DFT results

Calculations on a vacuum-separated ZrO2 (-101) slab containing 8 cation layers and constructed from the monoclinic structure (space group P21/c) (2 O replaced by 2 F apiece on each surface per 35 Å² cell) with r2SCAN+rVV10 (remark: not checked against measurements) yield a distance between cation planes 1 and 2, counting inward from the surface (average of top and bottom faces) of 1.878 Å, a distance between cation planes 2 and 3, counting inward from the surface (average of top and bottom faces) of 2.030 Å, a distance between cation planes 3 and 4, counting inward from the surface (average of top and bottom faces) of 1.969 Å and a distance between cation planes 4 and 5, counting inward from the surface (average of top and bottom faces) of 1.958 Å.